DFT results

compound & symmetry & theory & electron band mass [m₀] \\
\hline
BaMo(AsO4)2 & #147 & r2SCAN+U & 50.00 \\